First-principles data

Task: estimate the r²SCAN result for Al in the symmetric tilt Σ3(111)/[1-10] GB of fcc Ir (solute replacing Ir at 2.2 Å from the GB plane, coverage of 1 atom per 0.77 nm²) (remark: this method missed its lab check).
Answer: segregation energy relative to a substitutional site in bulk Ir (negative = favorable segregation) -0.14 eV